First-principles data

Within r2SCAN, an O atom (neighbours Ga at 1.82 Å (which has 4 O), In at 2.10 Å (4 O), In at 2.12 Å (5 O); 3.36 Å from the defect) at an O vacancy holding one H (charge 0; as H on metal; the missing O was bonded to 1 In and 2 Zn; nearest metals Zn at 1.8 Å, In at 1.9 Å, Zn at 2.1 Å, Zn at 2.5 Å and Zn at 3.2 Å) in amorphous InGaZnO4 of low density (5.24 g/cm³) (remark: not checked against measurements; a learned potential made the glass; this form is never the stable one in HSE06) is found to have a ¹⁷O isotropic hyperfine coupling constant of -56.3 MHz, a smallest-magnitude principal value of the ¹⁷O hyperfine tensor of -45.4 MHz, a principal ¹⁷O HFCC (middle in magnitude) of -45.4 MHz and a largest-magnitude principal value of the ¹⁷O hyperfine tensor of -78.0 MHz.